r2SCAN+rVV10 predicts that a Sb atom (bonded to 3 Cu of the surface) of reacted SbCl3 (split into Sb (on Cu) and 3 × Cl (on Cu)) on clean (111) surface of copper (1.14 nm⁻² coverage) (remark: other products may be lower) has a closest Sb–Cu contact distance to the surface of 2.50 Å, a longest adsorbate–surface Sb–Cu bond of 2.51 Å and a height h above the top non-H atom of the adsorbate-free slab of 2.0 Å.